1. underdense amorphous InGaZnO4 of density 5.53 g/cm³, O atom (bonded to 1 Ga and 2 Zn; to 1 In, 1 Ga and 2 Zn without the defect; 2.74 Å from the defect) at an O vacancy (charge 0; the missing O was bonded to 1 Ga and 2 Zn; nearest metals Ga at 1.4 Å, Zn at 1.8 Å, Ga at 2.9 Å, Zn at 3.1 Å and Ga at 3.8 Å): LAK on r2SCAN geometries (remark: such values missed their lab check; a learned potential made the glass) C_Q(¹⁷O) 4.84 MHz
2. bare Si(100), with buckled dimers (p(2×2)), band of the rock of CH2 bonded to C and N (mixed with the rock of CH3 bonded to C; 4 modes per cell) at the reacting site after the step Hf(NEtMe)4 → Hf(NEtMe)3* + NEtMe*, 1.2 nm² cell: r2SCAN+rVV10 (remark: the product may have lower forms) min. harmonic freq. in the band 787 cm^-1, highest harmonic normal-mode frequency within the band 797 cm^-1
3. EtI adsorbed on amorphous SiO2 with 4.1 F per nm², coverage 0.69 per nm², intact: r2SCAN+rVV10 (remark: one small patch, and a learned potential made the glass; the surface is metastable, as it has a lower form) net atoms-in-molecules (Bader) charge on the adsorbate 0.04 e, ΔE_vac on adsorption 0.02 eV
4. the reaction CH2CO* → CH2C* + O* on Mo(111): harmonic transition-state theory on rev-vdW-DF2 (remark: this method missed its lab check on barriers) log10(k_f/s⁻¹) at 200 °C 9.2, log10(k_f/s⁻¹) at 300 °C 9.9, log10(k_f/s⁻¹) at 400 °C 10.4, base-10 logarithm of the per-site reverse rate constant in s⁻¹ at 300 °C and unit coverages -0.3, log10 of the fraction of gas-phase collisions with the surface that lead to reaction at 300 °C 0.0